DFT results

Crystal & Space group & Method & Enthalpy of mixing ΔH$_{mix}$ from the F$\bar{4}$3m end members AlAs and AlP [meV per atom] \\
\hline
Al$_2$AsP & P$\bar{4}$m2, #115 & GFN1-xTB (tight binding) & -28.21 \\